Computed values

[PBEsol] GaMg₃Y₄ [P4/mmm, #123], +3% biaxial strain in the (001) plane: density of states within about 0.2 eV of the Fermi level = 1.063 states/eV per atom, energy relative to the unstrained cell = 6.543 meV/atom, mean in-plane stress, positive in tension = 1.454 GPa
[r2SCAN] Cu₃NS₄ [I4̄2m, #121]: density of states within about 0.2 eV of the Fermi level = 0.295 states/eV per atom